Computed values

Formula; Space group; System; expt.; Functional; Remark; Result
2H-strontium nickelate; -; +3% uniaxial strain parallel to [1-100]; -; r²SCAN+rVV10; doubtful; hole mass (harmonic mean over directions) 3.867 m_e
PtZrS3Se; Pm; -; -; rev-vdW-DF2; -; "hole mass (harmonic mean over directions) 0.844 m_e; median energy of the optical transitions 2.820 eV"
In6MoO12; R-3; -; -; mBJ; doubtful; hole mass (harmonic mean over directions) 2.442 m_e
CuBaSeF; P4/nmm; with the lattice vectors of SrCuSeF; -; WC; -; hole mass (harmonic mean over directions) 0.616 m_e
Ba3SrPd4Te4; C2; +0.75% biaxial strain in the (010) plane; -; r2SCAN; -; "hole mass (harmonic mean over directions) 0.218 m_e; energy relative to the unstrained cell 0.819 meV/atom; mean in-plane stress, positive in tension 0.652 GPa"
4H-carborundum; -; shear strain of +3.6% between the [1-100] and [0001] directions; unstrained SiC (4H, P63mc): hole mass 1 m_e (density-of-states); GFN1-xTB (tight binding); -; "hole mass (harmonic mean over directions) 0.992 m_e; energy relative to the unstrained cell 5.205 meV/atom; shear stress 4.093 GPa"
CdMnS2; Cm; -; -; r2SCAN; doubtful; hole mass (harmonic mean over directions) 0.632 m_e
CO2; Pa-3; at 1 GPa; -; HSEsol; doubtful; hole mass (harmonic mean over directions) 4.197 m_e
AgScSe2; P-3m1; -; -; PBEsol; -; hole mass (harmonic mean over directions) 0.233 m_e
Mg5TeSe4; Immm; +2% biaxial strain in the (100) plane, other dimensions held; -; PBEsol; -; "hole mass (harmonic mean over directions) 0.413 m_e; energy relative to the unstrained cell 7.427 meV/atom; mean in-plane stress, positive in tension 2.726 GPa"
xenon; P6_3/mmc; external pressure of 4 GPa; -; SG4; -; hole mass (harmonic mean over directions) 0.927 m_e
HfSi6C7; Imm2; -; -; r2SCAN; -; hole mass (harmonic mean over directions) 0.674 m_e